First-principles data

HSE06@PBE predicts that the neutral point defect Vac_Ge in GeSiN2O (Cm, #8) (supercell of 30 atoms) has a calculated widest band gap in the vicinity of the Fermi level of 2.599 eV, a calculated HOMO-LUMO gap of 0.776 eV, a total magnetization of the cell of 4 μ_B and a maximum local spin moment of 0.392 μ_B.

DFT-PBEsol predicts that a neutral Pd vacancy (next to 4 S) in PdSeS (P21/c) (24-atom cell) has a DOS within ~0.4 eV of EF of 0.276 states/eV per atom.